DFT results

Yb3TlN [Pm-3m]
functional: r2SCAN
unscreened plasma energy of free electrons: 2.13 eV
lowest plasmon: 8.71 eV
sunlight absorbed by an opaque piece: 60 %
daylight through a 10 nm film: 43 %
mean interband ε2 from 800 to 2500 nm: 14

CoIn₂Se₄ [I-4]
functional: r2SCAN+rVV10
energy above hull: 0.0 meV/atom
cohesive energy: 3.58 eV/atom
density: 5.42 g/cm³